DFT results

Ag3CuF6 (P21/c, #14) | HSE06 | ε_∞ 5.20 | refractive index 2.28 | birefringence Δn 0.167 | normal-incidence reflectivity from ε_∞ 0.152 | electronic polarizability α_e 18.7 Å³ per formula unit
LiBa2GaS4 (P21/m, #11) | HSE06 | ε_∞ 4.58 | refractive index 2.14 | birefringence Δn 0.027 | normal-incidence reflectivity from ε_∞ 0.132 | electronic polarizability α_e 25.7 Å³ per formula unit
Tl2Cr2O7 (P-1, #2) | HSE06 | ε_∞ 3.96 | refractive index 1.99 | birefringence Δn 0.149 | normal-incidence reflectivity from ε_∞ 0.110 | electronic polarizability α_e 21.9 Å³ per formula unit
LaZr2F11 (Ibam, #72) | HSE06 | ε_∞ 2.23 | refractive index 1.49 | birefringence Δn 0.029 | normal-incidence reflectivity from ε_∞ 0.039 | electronic polarizability α_e 15.3 Å³ per formula unit
La2Sn2O7 (Fd-3m, #227) | r2SCAN | ε_∞ 4.19 | phonon contribution to the static permittivity 12.5 | refractive index 2.05 | birefringence Δn 0.000 | normal-incidence reflectivity from ε_∞ 0.118 | electronic polarizability α_e 19.0 Å³ per formula unit
Ba4IrO6 (R-3c) | HSE06 | ε_∞ 4.37 | refractive index 2.09 | birefringence Δn 0.059 | normal-incidence reflectivity from ε_∞ 0.125 | electronic polarizability α_e 24.2 Å³ per formula unit
Rb2Se2 (P-62m, #189) | r2SCAN and r2SCAN+rVV10 | ε_∞ 3.29 | phonon contribution to the static permittivity 2.08 | refractive index 1.81 | birefringence Δn 0.282 | normal-incidence reflectivity from ε_∞ 0.084 | electronic polarizability α_e 15.8 Å³ per formula unit
BaYAuSe2S (Cmcm, #63) | HSE06 | ε_∞ 6.79 | refractive index 2.61 | birefringence Δn 0.138 | normal-incidence reflectivity from ε_∞ 0.198 | electronic polarizability α_e 23.9 Å³ per formula unit
Ni2MnF6 (P-31m, #162) | HSE06 | ε_∞ 2.42 | refractive index 1.56 | birefringence Δn 0.034 | normal-incidence reflectivity from ε_∞ 0.047 | electronic polarizability α_e 8.06 Å³ per formula unit
B1 CdS | r2SCAN | ε_∞ 7.77 | phonon contribution to the static permittivity 21.2 | refractive index 2.79 | birefringence Δn 0.000 | normal-incidence reflectivity from ε_∞ 0.223 | electronic polarizability α_e 6.71 Å³ per formula unit [observed: CdS (P63mc): electronic permittivity = 5.26, refractive index = 2.44, size of the birefringence = 0.018 (single crystal, at 650 nm)]
Sc2Se3 (C2/m, #12) | HSE06 | ε_∞ 7.62 | refractive index 2.76 | birefringence Δn 0.100 | normal-incidence reflectivity from ε_∞ 0.219 | electronic polarizability α_e 19.9 Å³ per formula unit
pyrochlore Lu2Ti2O7 (Fd-3m, #227) | HSE06 | ε_∞ 4.91 | refractive index 2.22 | birefringence Δn 0.000 | normal-incidence reflectivity from ε_∞ 0.143 | electronic polarizability α_e 16.9 Å³ per formula unit
MgTi2O5 (C2/c, #15) | HSE06 | ε_∞ 4.67 | refractive index 2.16 | birefringence Δn 0.170 | normal-incidence reflectivity from ε_∞ 0.135 | electronic polarizability α_e 11.0 Å³ per formula unit [observed: MgTi2O5 (Cmcm): refractive index = 2.19 (at 589 nm, middle principal value)]
YPS4 (P-1, #2) | HSE06 | ε_∞ 4.68 | refractive index 2.16 | birefringence Δn 0.290 | normal-incidence reflectivity from ε_∞ 0.135 | electronic polarizability α_e 18.6 Å³ per formula unit
ZnPt(CN)4 (P42/mcm) | HSE06 | ε_∞ 2.56 | refractive index 1.60 | birefringence Δn 0.124 | normal-incidence reflectivity from ε_∞ 0.053 | electronic polarizability α_e 15.7 Å³ per formula unit
ZnIn2Te4 (I-42m, #121) | r2SCAN and r2SCAN+rVV10 | ε_∞ 8.76 | phonon contribution to the static permittivity 3.01 | refractive index 2.96 | birefringence Δn 0.010 | normal-incidence reflectivity from ε_∞ 0.245 | electronic polarizability α_e 40.5 Å³ per formula unit
CaMg14ZnO16 (P4/mmm) | HSE06 | ε_∞ 3.11 | refractive index 1.76 | birefringence Δn 0.009 | normal-incidence reflectivity from ε_∞ 0.076 | electronic polarizability α_e 30.4 Å³ per formula unit
Ba3SrSn4O12 (Pmmm, #47) | HSE06 | ε_∞ 4.02 | refractive index 2.01 | birefringence Δn 0.001 | normal-incidence reflectivity from ε_∞ 0.112 | electronic polarizability α_e 33.3 Å³ per formula unit
sinhalite (MgAlBO4) | r2SCAN | ε_∞ 2.82 | phonon contribution to the static permittivity 5.08 | refractive index 1.68 | birefringence Δn 0.034 | normal-incidence reflectivity from ε_∞ 0.064 | electronic polarizability α_e 5.46 Å³ per formula unit [observed: refractive index = 1.69 (sinhalite, single crystal, at 589 nm, mean of the principal indices), size of the birefringence = 0.038 (sinhalite, single crystal, at 589 nm, natural gem)]
Ca2SnGeN4 (Pmn21) | r2SCAN | ε_∞ 5.54 | phonon contribution to the static permittivity 5.44 | refractive index 2.35 | birefringence Δn 0.243 | normal-incidence reflectivity from ε_∞ 0.163 | electronic polarizability α_e 17.5 Å³ per formula unit
Mg2SnSiN4 (I-42m) | r2SCAN | ε_∞ 4.94 | phonon contribution to the static permittivity 4.00 | refractive index 2.22 | birefringence Δn 0.175 | normal-incidence reflectivity from ε_∞ 0.144 | electronic polarizability α_e 13.1 Å³ per formula unit
BaZn3ScGaO7 (P63mc, #186) | HSE06 | ε_∞ 3.66 | refractive index 1.91 | birefringence Δn 0.001 | normal-incidence reflectivity from ε_∞ 0.098 | electronic polarizability α_e 18.8 Å³ per formula unit
AlAs (P42/mnm, #136) | HSE06 | ε_∞ 7.81 | refractive index 2.79 | birefringence Δn 0.051 | normal-incidence reflectivity from ε_∞ 0.224 | electronic polarizability α_e 7.94 Å³ per formula unit [observed: AlAs (F-43m): electronic permittivity = 8.5; AlAs (zincblende, F-43m): refractive index = 3.178 (300 K)]
Ca2Sb2O7 (Fd-3m, #227) | HSE06 | ε_∞ 3.62 | refractive index 1.90 | birefringence Δn 0.000 | normal-incidence reflectivity from ε_∞ 0.097 | electronic polarizability α_e 15.4 Å³ per formula unit
BaHgO2 (R-3m, #166) | r2SCAN | ε_∞ 3.43 | phonon contribution to the static permittivity 4.47 | refractive index 1.85 | birefringence Δn 0.271 | normal-incidence reflectivity from ε_∞ 0.089 | electronic polarizability α_e 10.2 Å³ per formula unit
LBO (LiB3O5) (Pna21) | HSE06 | ε_∞ 2.52 | refractive index 1.59 | birefringence Δn 0.043 | normal-incidence reflectivity from ε_∞ 0.051 | electronic polarizability α_e 6.40 Å³ per formula unit [observed: refractive index = 1.6053 (single crystal, at 1079 nm, biaxial crystal), size of the birefringence = 0.04 (single crystal, at 1064 nm, n_b - n_a, approximate)]
Y2Ge2O7 (C2/m, #12) | HSE06 | ε_∞ 3.13 | refractive index 1.77 | birefringence Δn 0.042 | normal-incidence reflectivity from ε_∞ 0.077 | electronic polarizability α_e 15.4 Å³ per formula unit [observed: Y2Ge2O7 (P41212): refractive index = 1.84]
BaSnSiS4 (P21/m, #11) | HSE06 | ε_∞ 5.77 | refractive index 2.40 | birefringence Δn 0.072 | normal-incidence reflectivity from ε_∞ 0.170 | electronic polarizability α_e 25.6 Å³ per formula unit
SnWO4 (Pnna) | HSE06 | ε_∞ 5.90 | refractive index 2.43 | birefringence Δn 0.225 | normal-incidence reflectivity from ε_∞ 0.174 | electronic polarizability α_e 12.2 Å³ per formula unit
CsFeF3 (C2/c, #15) | r2SCAN+U and HSE06 | ε_∞ 2.45 | phonon contribution to the static permittivity 4.27 | refractive index 1.57 | birefringence Δn 0.007 | normal-incidence reflectivity from ε_∞ 0.049 | electronic polarizability α_e 6.36 Å³ per formula unit
RbZn2(BO3)Cl2 (R32) | r2SCAN | ε_∞ 2.39 | phonon contribution to the static permittivity 2.34 | refractive index 1.55 | birefringence Δn 0.004 | normal-incidence reflectivity from ε_∞ 0.046 | electronic polarizability α_e 14.8 Å³ per formula unit
CsLiCrO4 (P21/c, #14) | r2SCAN | ε_∞ 2.75 | phonon contribution to the static permittivity 4.49 | refractive index 1.66 | birefringence Δn 0.018 | normal-incidence reflectivity from ε_∞ 0.061 | electronic polarizability α_e 10.8 Å³ per formula unit